DFT results

PBE run on niobium tin sulfide NbSnS4 in #10, nanosheet, 1-layer finished: density of states within about 0.2 eV of the Fermi level = 0.445 states/eV per atom
PBE run on iridium palladium nickel germanide IrPd2NiGe2 in #115, (001)-oriented surface, slab thickness = 12.7 Å finished: density of states within about 0.2 eV of the Fermi level = 0.475 states/eV per atom
PBEsol run on tetragonal rutile VO2 finished: density of states within about 0.2 eV of the Fermi level = 0.775 states/eV per atom
PBE+D3(BJ) run on CdI2-type PtSe2 finished: density of states within about 0.2 eV of the Fermi level = 0.239 states/eV per atom, mean Fermi velocity = 4.688 10⁵ m/s
PBEsol run on rock-salt YS(001) slab, slab thickness = 16.4 Å finished: density of states within about 0.2 eV of the Fermi level = 0.395 states/eV per atom
LDA run on NiAs-type CrSb(10-10) slab in #194, slab thickness = 10.3 Å finished: density of states within about 0.2 eV of the Fermi level = 0.500 states/eV per atom, spin polarisation near the Fermi level = 42.36 %, largest spin moment on one atom = 3.398 μB
PBEsol run on TaSiC2 in R3m finished: density of states within about 0.2 eV of the Fermi level = 0.383 states/eV per atom, mean Fermi velocity = 3.738 10⁵ m/s, shear modulus (Hill average) = 92.83 GPa, Young's modulus (Hill average) = 242.6 GPa, elastic constant C11 = 400.7 GPa, elastic constant C12 = 122.9 GPa
r2SCAN run on C40 TaSi2(0001) slab in #181, slab thickness = 8.7 Å finished: density of states within about 0.2 eV of the Fermi level = 0.671 states/eV per atom